parallel MoSe2 bilayer whose stacking order changes from AbA BcB to AbA CaC as one layer slides over the other, at 2 GPa vertical pressure, sites listed from the bottom up, capitals for anions / LDA (remark: not checked against measurements) / lattice constant (fixed at the monolayer value): 3.244 Å / change in the electrostatic potential step (top vacuum minus bottom vacuum): 192.0 mV / switchable out-of-plane polarization P_2D (half the absolute change in dipole per area): 0.850 pC/m / barrier height along the sliding path: 35.85 meV per unit cell / interlayer sliding barrier per unit area: 3.934 meV Å⁻² / peak interlayer shear stress τ_max: 1065 MPa
an antiparallel bilayer of CdBr2 on InSe sliding from AbbA BaC to AbbA CbA stacking, sites lettered from the bottom, anions in capitals, strained to a common lattice / LDA (remark: not checked against measurements) / a: 3.930 Å / change in the electrostatic potential step (top vacuum minus bottom vacuum): 18.1 mV / switchable out-of-plane polarization P_2D (half the absolute change in dipole per area): 0.080 pC/m / sliding barrier (out of AbbA CbA stacking): 16.49 meV per unit cell / sliding barrier per area (out of AbbA CbA stacking): 1.233 meV/Å² / sliding barrier (out of AbbA BaC stacking): 15.27 meV per unit cell